DFT results

As2BGa in Aem2, No. 39 by rev-vdW-DF2 -> formation energy 0.4 eV per atom
C7H5AtO2 in P21, No. 4 by MS-PBEl (remark: doubtful: it includes the strain energy of another functional's geometry) -> formation energy -0.2 eV per atom
PSe2V2 in R-3m, No. 166 by RPA@r2SCAN (remark: doubtful: it includes the strain energy of another functional's geometry) -> formation energy -0.7 eV per atom
C4TaW2Zr in C2/m, No. 12 by SOGGA (remark: doubtful: it includes the strain energy of another functional's geometry) -> formation energy -0.4 eV per atom